Simulation summary

1. AgZr (P-3m1): hybrid DFT (HSE06) (remark: doubtful: it relaxed to a cell whose proportions differ from the given one's by over 8%) N(E) within ~0.2 eV of EF 0.507 states/eV per atom, average Fermi velocity 3.383 10⁵ m/s